{"compound": "bare wurtzite ZnO(10-10)", "system": "reaction Si2Cl6 → SiCl3* + SiCl3* (dissociative adsorption; SiCl3 = trichlorosilyl), 1.34 nm² cell", "method": "rev-vdW-DF2//r2SCAN+rVV10", "remark": "r2SCAN+rVV10 missed its lab check on barriers", "activation barrier (from the adsorbed state) [eV]": 0.31, "transition-state energy (relative to the separated reactants) [eV]": -0.67, "reverse barrier [eV]": 1.88, "overall barrier (largest rise from any state to a later one) [eV]": 0.31}
{"compound": "reaction Hf(CH3O)(MeCp)2N* → Hf(MeCp)2N* + CH3O* on Hf/N-terminated HfN(100)", "method": "harmonic transition-state theory on RPBE//rev-vdW-DF2", "remark": "an adsorbate's ring lies on the surface, and has nearly left its metal", "log10 of the backward rate constant in s⁻¹ (300 °C, per site at unit coverages)": 6.3}